We ran r2SCAN+rVV10 on a slab model of the tetragonal Hf0.5Zr0.5O2 (101) surface (P42/nmc, free-standing, 10 cation layers) (indexed on a 3.6 × 3.6 × 5.2 Å cell, Hf and Zr in alternate planes, bare) (remark: not checked against measurements; the k-mesh can miss a band edge) and found that its electron affinity (EA) based on the bulk conduction band edge, averaged over the top and bottom surfaces is 2.77 eV.
When an As dangling bond (backed by two Ga and one As) near the interface of Al2O3 on As-terminated GaAs(001) (1.2 Å into the GaAs from interface 1, the upper As-terminated (001) face of GaAs against Al2O3, total charge 0, reaction: As• + H2 → As-H + H) is calculated with r2SCAN+rVV10 + transition-state theory with a kT/h prefactor (remark: one path at one site in one model; a route with other bond changes is lower; the released atom ends up bonded, not free; not checked against measurements), the log10 of the forward rate constant (s⁻¹) from the ZPE-corrected barrier at 125 °C is 4.7, the log10 of the forward rate constant (s⁻¹) from the ZPE-corrected barrier at 400 °C is 8.3, the log10 kr (s⁻¹, ZPE-corrected, T = 125 °C) is 7.7 and the log10 kr (s⁻¹, ZPE-corrected, T = 400 °C) is 10.1.
When a shorted capacitor of wurtzite Al0.67Sc0.33N (0001) between TiN(001) electrodes (8 cation planes thick, ordered alloy with zigzag chains of the rarer cation, rock-salt TiN strained to fit the film, abrupt single-domain model) is calculated with r2SCAN+rVV10 (remark: not checked against measurements; the electrode is strained by up to 5.6%; a band edge is near the Fermi level in r2SCAN+rVV10, so carriers may spill into the film), the P⊥(mid-film)/P⊥(bulk) is 93 %.
We ran r2SCAN ΔSCF on r2SCAN+rVV10 geometries on an N atom (in C6H16HfN2; bonded to 2 C and Hf; one of 2 alike) of the adsorbed product of the step N-H* + N-Hf(NEtMe)3* → (N)2Hf(NEtMe)2* + HNEtMe (earlier: Hf(NEtMe)4 binds at N-H and loses NEtMe as HNEtMe) on β-Si3N4(0001) with 6.0 NH2 and 6.0 NH per nm² (coverage 0.67 per nm²) (remark: its lab check passed, but had no case like this; the product may have lower forms) and found that its N 1s BE (vs. E_vac of the adsorbate-free surface, one-point calibration to experiment) is 401.48 eV, its N 1s chemical shift referenced to the substrate's own N 1s line is 1.06 eV, its N 1s XPS shift due to initial-state effects, measured from the substrate's own peak is 0.78 eV and its final-state (screening) contribution to the N 1s binding energy shift from the substrate line is 0.28 eV.
We ran HSE06 on a single F-for-O substitution in an amorphous oxide with cation composition In:Ga:Zn = 5:1:6 (at an O site originally bonded to Ga at 1.84 Å, In at 2.06 Å, In at 2.16 Å) (remark: a learned potential made the glass; not checked against measurements; one site in one model; includes a lasting rearrangement of the glass) and found that its Ec − ε(+1/-1) is -0.83 eV.
We ran PBE0-D3(BJ)//ωB97X-D3(BJ) on the gas-phase dissociative ionization e⁻ + ReMe → Re + CH3⁺ + 2 e⁻ (remark: not checked against measurements) and found that its thermodynamic threshold energy at 0 K is 12.18 eV.
When the unimolecular gas-phase decomposition of Mo(C2H4)(CO)5 to Mo(CO)5 + C2H4 is calculated with PBE0-D3(BJ)//ωB97X-D3(BJ) (remark: not checked against measurements), the dissociation energy at 0 K is 1.19 eV.
When WOCl4 on tetragonal WSi2(112) with Si termination is calculated with detailed balance with unit sticking on r2SCAN+rVV10//rev-vdW-DF2 (remark: the same calculation in rev-vdW-DF2 missed its lab check on binding energies; some starts fell apart, so it may be short-lived), the desorption rate constant at 200 °C, log10(k/s⁻¹) is -9.0, the desorption rate constant at 300 °C, log10(k/s⁻¹) is -4.4 and the desorption rate constant at 400 °C, log10(k/s⁻¹) is -1.3.
We ran HSE06 on r2SCAN geometries on a Zn atom (bonded to 5 O; 2.26 Å from the defect) at interstitial H (charge +1; as a hydroxyl; nearest metals Zn at 2.3 Å, Zn at 2.4 Å, Ga at 2.5 Å, In at 2.9 Å and In at 2.9 Å) in amorphous In-Ga-Zn oxide (In:Ga:Zn = 2:1:3) (remark: such values missed their lab check; a learned potential made the glass) and found that its ⁶⁷Zn C_Q is 22.7 MHz.
When gaseous ZrCpH (name: (cyclopentadienyl)hydridozirconium) is calculated with binary-encounter-Bethe (BEB) theory on Hartree-Fock orbitals with an ωB97M-V threshold (remark: not checked against measurements; Hartree-Fock's electronic state may differ from DFT's), the total electron ionization (EI) cross-section maximum is 16.7 Å² and the electron ionization (EI) cross-section peak energy is 66 eV.
When interstitial Cu diffusion in Ta5N6 (No. 193) is calculated with r2SCAN, the net Bader charge of the Cu atom in the transition state is 0.58 e, the Cu magnetic moment at the saddle point is 0.0 μ_B, the V_rel (saddle point) is 13.4 Å³ and the closest Cu-N contact in the saddle-point configuration is 1.79 Å.
We ran TASK on a near-interface O vacancy in a-Al2O3/β-Ga2O3(-201) (5.4 Å into the amorphous Al2O3 from interface 2, at a site bonded to 3 Al) (remark: one site in one model; not converged with the cell's size; a lower structure may be missing; the same calculation in HSE06 missed its lab check) and found that its effective correlation energy U for defect charge q = +1 is -0.74 eV.
We ran r2SCAN+rVV10 on clean AlN(10-10) with adsorbed WF6 (coverage 1.08 per nm², intact) (remark: not checked against measurements; partly dissociated, with a bond stretched by over 18%; at best metastable, as a reacted form is lower in r2SCAN+rVV10) and found that its binding energy to the surface (negative if bound) is -4.04 eV.
When gaseous Si(NHtBu) (name: (tert-butylamido)silicon) is calculated with ωB97M-V//ωB97X-D3(BJ) (remark: not checked against measurements; a ground state's spin is unsure; the ion is at best metastable), the adiabatic electron affinity is -0.02 eV and the vertical detachment energy of the anion is 0.22 eV.
When the etch step (*Si)(*SiH)2SiH + CF2(g) → (*Si)(*SiH)SiH-CF2-*SiH (CF2 inserting into the Si-Si chain bond) on H-terminated Si(110) (one H per surface Si atom) (1.25 nm² cell) is calculated with transition-state theory on HSE06-D3(BJ)//r2SCAN+rVV10 with a ωB97M-V cluster correction (remark: r2SCAN+rVV10 missed its lab check on barriers), the base-10 logarithm of the reaction rate in s⁻¹ per unoccupied site, starting from the gaseous reactant at 1 Torr and 25 °C is -11.7, the base-10 logarithm of the reaction rate in s⁻¹ per unoccupied site, starting from the gaseous reactant at 1 Torr and 250 °C is -6.2, the base-10 logarithm of the reaction rate in s⁻¹ per unoccupied site, starting from the gaseous reactant at 1 Torr and 600 °C is -3.1 and the log10 of the elementary-step rate constant in s⁻¹ from the adsorbed state at T = 25 °C is -3.1.
We ran harmonic transition-state theory on optB88-vdW//rev-vdW-DF2 on H2O* + O* → 2 OH* on the Al/Rh-terminated RhAl(110) surface (remark: the same calculation in rev-vdW-DF2 missed its lab check on barriers) and found that its common logarithm of the rate constant of the forward reaction in s⁻¹ per site, at 200 °C and unit coverages is 9.5, its common logarithm of the rate constant of the forward reaction in s⁻¹ per site, at 300 °C and unit coverages is 9.8, its common logarithm of the rate constant of the forward reaction in s⁻¹ per site, at 400 °C and unit coverages is 10.1 and its log10 of the reverse rate constant in s⁻¹ at 300 °C, per site at unit coverages is 8.2.
We ran r2SCAN + defect scattering theory on off-center substitutional F at the Ni site in Al3Ni2 (No. 164) (remark: not checked against measurements) and found that its Tr(Δρ0)/(3c) (c → 0) is 23.9 μΩ cm per at.%, its a-axis residual resistivity per atomic percent in the dilute limit is 19.5 μΩ cm per at.% and its out-of-plane (c-axis) residual resistivity per at.%, dilute limit is 32.6 μΩ cm per at.%.
We ran TASK on an O vacancy near the interface of SiO2 on a Si0.75Ge0.25(001) layer strained to the Si lattice (1.8 Å into the amorphous SiO2 from interface 1, at a site bonded to 2 Si) (remark: one site in one model; shallow levels aren't counted) and found that its thermodynamically stable charge state for all Fermi levels in the Si0.75Ge0.25 gap is 0.00 e.
When TiO2 (anatase, 12 f.u.) with 2 of the Ti sites occupied by Al and 1 of the O sites vacant (lowest arrangement found, stress-free, space group C2/m, the ideal anatase cell's axes a ≤ b) is calculated with PBEsol on r2SCAN+rVV10 geometries (remark: not checked against measurements), the mean O Born charge Z* parallel to a is -2.91 e, the average Born effective charge of O along the b axis is -2.74 e and the mean Born effective charge Z*cc of O is -2.68 e.
We ran RPBE//rev-vdW-DF2 on the surface reaction NH3* → NH2* + H* over Ru(0001) in the presence of 2.5 adsorbed acac groups per nm² (1.59 nm² cell, acac: acetylacetonate) (remark: not checked against measurements) and found that its energy change of the surface reaction, each species adsorbed on its own is 0.20 eV.
We ran HSE06 on a dangling bond of C3≡Si• type near the SiO2/4H-SiC(11-20) interface (0.8 Å into the 4H-SiC from interface 1) (remark: one site in one model) and found that its net spin moment, q = -1 is 0.00 μ_B, its nearest-neighbour distance of the Si atom (Si–C), q = -1 is 1.914 Å and its IAO charge on the silicon atom (q = -1) is 0.36 e.
We ran r2SCAN on an N DB (two Si backbonds) + H near the Si4O5N2/Si(001) interface (4.5 Å into the amorphous Si4O5N2 from interface 2) (remark: one site in one model; a lower structure may be missing; not checked against measurements) and found that its binding energy Eb with respect to a free H atom (EF at the Si VBM, Eb > 0 if bound) is 4.36 eV, its binding energy Eb with respect to a free H atom (EF at Si mid-gap, Eb > 0 if bound) is 3.98 eV and its energy gained on binding a free hydrogen atom when the Fermi level lies at the conduction band minimum of silicon is 3.60 eV.
When H interstitial in amorphous In-Ga-Zn-O (In:Ga:Zn = 2:1:1) (171-atom sample no. 6) is calculated with r2SCAN + transition-state theory (remark: a learned potential made the glass; not checked against measurements), the D(H⁺)/D(D⁺) at 100 °C is 1.9, the D(H⁺)/D(D⁺) at 200 °C is 1.7, the D(H⁺)/D(D⁺) at 300 °C is 1.6 and the D(H⁺)/D(D⁺) at 400 °C is 1.5.
When Ta/N co-substituted polar orthorhombic Hf0.5Zr0.5O2, Ta at 3.12% of the cation sublattice and N at 1.56% of the anion sublattice (stress-free, one quasi-random Zr16Hf15TaO63N cell, uniform polarization reversal with the polar and spacer layers swapping roles) is calculated with LDA (remark: not checked against measurements; the band's highest image may be no saddle; another path to the same state is lower), the activation barrier for ferroelectric switching is 140.9 meV per formula unit.